Simulation summary

AuYMg2 (space group Cmcm) by DFT-PBEsol → θ_D from the mean sound velocity 231.4 K
ZrSc3 (space group P4/mmm) by DFT-PBEsol → θ_D from the mean sound velocity 321.3 K
Cd3Zn2Te5 (space group Cm) by Stillinger-Weber (force field) → θ_D from the mean sound velocity 197.1 K
GaCd2AgSe4 (space group I-42m) by DFT-PBEsol → θ_D from the mean sound velocity 194.8 K
La3NPBi (space group P21/m) by DFT-PBEsol → θ_D from the mean sound velocity 210.3 K
GaInAs2 (space group P4/mmm) by MACE-MPA-0 (machine-learned potential) → θ_D from the mean sound velocity 256.9 K
PtNiV3 (space group Cmcm) by PET-OMat-S (machine-learned potential) → θ_D from the mean sound velocity 310.0 K
HgCd5Se6 (space group P31m) by PET-OMAD-S+D3(BJ) (machine-learned potential) → θ_D from the mean sound velocity 158.3 K
Os5CrV6 (space group Immm) by DFT (r2SCAN) → θ_D from the mean sound velocity 453.4 K
AlPtW5Ti (space group Pmm2) by DFT (r2SCAN) → θ_D from the mean sound velocity 352.9 K
Al3Cu7 (space group C2/m) by DFT-PBEsol → θ_D from the mean sound velocity 377.2 K